First-principles data

half-Heusler TiIrAs in No. 216 by r2SCAN => theoretical energy band gap 1.12 eV
tetragonal Cu3 Ru2 in No. 139 by LDA => formation energy per atom 0.30 eV per atom
Al2Te2BrI in Cm by optPBE-vdW (remark: doubtful) => conduction-band effective mass 0.38 mₑ
orthorhombic Al3 As1 P2 in No. 31, cell parameters taken from Ga$_3$P$_2$As by r2SCAN => average nearest-neighbor distance 2.375 Å, mean bond length between the Al site and its 4 nearest neighbours 2.391 Å
trigonal Cr1 F6 Ge1 In1 in No. 143, -0.75% [11-20] uniaxial strain by TASK => highest spin magnetic moment among all atomic sites 3.059 Bohr magnetons
tetragonal Ga1 Mg1 Y1 Zn2 in No. 119, cell parameters taken from MgYZn$_2$Pb by HSEsol => theoretical energy band gap 0.00 eV
cubic Ag1 As1 F6 Rb2 in No. 225, cell parameters taken from Rb$_2$NaAsF$_6$ by r2SCAN => frequency of the lowest Γ-point optical mode (negative values denote imaginary frequencies) -66.47 cm⁻¹, orientationally averaged electronic relative permittivity ε$_r$,∞ 2.990, static refractive index n(0) averaged over directions 1.729, optical anisotropy Δn (n$_e$ − n$_o$) 0.000
tetragonal O8 Si3 Ti1 in No. 81 by HSE06 => theoretical E$_g$ (direct) 6.374 eV
tetragonal Au2 Re1 Ti3 in No. 123 by r2SCAN => net magnetic moment μ 0.18 μB per atom
LiZn2ScSe4 in I-42m by vdW-DF2 => theoretical E$_g$ (direct) 1.818 eV
orthorhombic As3 Li1 Si2 in No. 44, cell parameters taken from LiSi$_2$P$_3$ by r2SCAN (remark: doubtful: the gap is so narrow that the bands may be crossed or inverted) => theoretical energy band gap 0.13 eV
monoclinic Mg2 Se1 Te3 Zn2 in No. 8 by PBEsol => directional harmonic mean hole mass ⟨1/m$_h$*⟩⁻¹ 0.293 mₑ, Hill-averaged shear modulus G$_H$ 17.05 GPa, VRH-averaged elastic modulus E 45.40 GPa, Poisson's ratio from the Hill-averaged bulk and shear moduli 0.331, polycrystalline longitudinal elastic wave velocity v$_l$ 3.829 km s⁻¹
cubic Al2 Pd1 Pt1 in No. 225 by PET-OMAD-S (machine-learned potential) => Hill-averaged shear modulus G$_H$ 45.29 GPa, VRH-averaged elastic modulus E 124.8 GPa, elastic tensor component C$_{11}$ 193.1 GPa, elastic tensor component C$_{12}$ 158.2 GPa, elastic tensor component C$_{44}$ 83.93 GPa, Poisson's ratio from the Hill-averaged bulk and shear moduli 0.378
orthorhombic Al2 As1 Ga1 In1 Sb3 in No. 38 by r2SCAN => frequency of the lowest Γ-point optical mode (negative values denote imaginary frequencies) 36.17 cm⁻¹
orthorhombic C2 Ge2 Pb3 Sn1 in No. 25, -1.6% isotropic strain within the (001) plane by LDA => DOS near E$_F$ (about ±0.2 eV) 0.268 states/eV per atom
rhombohedral Cu5 Sn1 in No. 155 by HSEsol => volume 13.1 Å^3/atom